First-principles data

With DFT-LDA, we obtain for InIr$_2$Zr (I4/mmm, No. 139) a density of states N(E) averaged over approximately E$_F$ ± 0.2 eV of 0.257 states/eV per atom and an average Fermi velocity of 8.106 10⁵ m/s.

With DFT (r2SCAN), we obtain for NiP$_3$Si$_2$ (Imm2, No. 44) (+2% uniaxial strain along [100]) a density of states N(E) averaged over approximately E$_F$ ± 0.2 eV of 0.253 states/eV per atom, an elastic strain energy of 3.315 meV/atom and a uniaxial tensile stress (negative in compression) of 2.870 GPa.

Calculations on AgCu (Fd$\bar{3}$m, No. 227) with DFT (r2SCAN) (remark: doubtful) yield a density of states N(E) averaged over approximately E$_F$ ± 0.2 eV of 0.296 states/eV per atom.

With v2-sregTM, we obtain for La2Zn2GeSn (P-6m2) a density of states N(E) averaged over approximately E$_F$ ± 0.2 eV of 0.715 states/eV per atom.